1. amorphous HfO2 surface with an OH density of 6.7 nm⁻², reaction Hf(NO3)4 → Hf(NO3)3* + NO3* at a full inhibitor layer of acetic acid (bound by AcOH + OH* → C2H3O2* + H2O; 6.7 per nm²), less one molecule per cell,, 1.19 nm² cell, gas at 10 Pa: transition-state theory on HSE06-D3(BJ)//r2SCAN+rVV10 (remark: not checked against measurements; an unconfirmed saddle; one patch of a glass that a learned potential made; with estimated vibrations) log10 of the rate constant from the adsorbed state in s⁻¹ at 250 °C -8.2
2. clean TiN(100), trihydrido(trimethylamine)aluminium adsorbed on a full inhibitor layer of butanethiol (bound by BuSH → C4H9S* + ½ H2; 5.6 per nm²), 1.78 nm² cell: optB88-vdW//r2SCAN+rVV10 (remark: not checked against measurements; the reference layer relaxed to a lower form) ΔE_ads for the molecularly adsorbed state (negative = stable) -0.39 eV